- Mg₂SiO₄ (magnesium orthosilicate) [Cmc2₁], Cr_Si center, 1 out of 6: r²SCAN substitution energy 2.18 eV
- YWN₃ [R3c], Y_W⁰ center, 40-atom supercell: HSE06 calculated maximum gap around the Fermi energy 1.244 eV, calculated energy gap between occupied and unoccupied states 0.755 eV, cell spin magnetic moment 3 μB, largest local magnetic moment (spin contribution) 0.475 μB
- Ti₆C₂NO₃ [C2/m], V_C⁰ center, 36-atom supercell: HSEsol density of electronic states g(E) within roughly 0.4 eV on either side of the Fermi level 0.341 states/eV per atom
- Sc₃RhGaAl₂Sn₂, (010) slab, ~12 Å thick ({10-10} of the parent hexagonal lattice), outermost Sc replaced by Zr: PBEsol density of electronic states g(E) within roughly 0.2 eV on either side of the Fermi level 0.320 states/eV per atom
- LiLa₂TaO₆ [R3̄], (112̄0) face, t_film = 11.3 Å: mBEEF (remark: doubtful: it includes the strain energy of another functional's geometry) surface energy σ 0.69 J m⁻²
- Mg2La3In [P4/mmm], (110) surface, 5.5 Å film: MS1 (remark: doubtful: it includes the strain energy of another functional's geometry) surface energy σ 0.81 J m⁻²
- MnGaGe [P4/nmm], Cu_Ga center, 1 out of 8: r²SCAN density of electronic states g(E) within roughly 0.4 eV on either side of the Fermi level 0.338 states/eV per atom, spin polarization near the Fermi level 15.68 %, cell spin magnetic moment 16.92 μB, largest local magnetic moment (spin contribution) 2.320 μB
- PtPd₄Cu₃ [Pmma], Pt_Cu⁰ center (site 1 of 3), 32-atom supercell: r²SCAN mean outward displacement of first-shell atoms from the defect site 0.024 Å, largest displacement magnitude among host-lattice atoms 0.049 Å